Crystal, Space group, Functional, Remark, Largest site-resolved magnetic moment [μB], Magnetization [T], abs(P(EF)) [%], min(E_non-FM) − EFM [meV per magnetic atom]
Co₃Ni₃Cu, R-3m, DFT-r2SCAN, the magnetic order is undecided, 2.02, 0.00, 0.00, 0.0